compound & symmetry & system & functional & remark & result \\
\hline
rutile SnO$_2$ & No. 136 & Zn–Sb defect pair ($\mathrm{Zn_{Sn}}$–$\mathrm{Sb_{Sn}}$), charge 0, spin 1/2, about Cs symmetry, nucleus: O with 2 Sn at 2.13 to 2.16 Å and 1 Zn at 2.27 Å, with the most spin & PBEsol on HSE06 geometries & - & Fermi contact hyperfine coupling a$_{iso}$ of ¹⁷O -19.3 MHz; uniaxial hyperfine constant b of the oxygen-17 nucleus (A∥ = a + 2b) -74.6 MHz; eQV_zz/h at the ¹⁷O nucleus -4.77 MHz; atomic spin population (Voronoi partitioning) 0.525 electrons \\
monoclinic HfO$_2$ & No. 14 & Hg dopant on a Hf site, charge -3, spin 1/2, about C1 symmetry, nucleus: O with 2 Hf at 1.93 to 2.01 Å and 1 Hg at 2.28 Å, 2.28 Å from the atom with the most spin & DFT-HSE06 & this charge is never the stable one & Fermi contact hyperfine coupling a$_{iso}$ of ¹⁷O -78.8 MHz; uniaxial hyperfine constant b of the oxygen-17 nucleus (A∥ = a + 2b) -6.68 MHz; eQV_zz/h at the ¹⁷O nucleus -0.53 MHz; nuclear quadrupole coupling asymmetry η 0.28; atomic spin population (Voronoi partitioning) 0.057 electrons; s contribution to the site's PAW-sphere spin magnetisation 0.009 electrons \\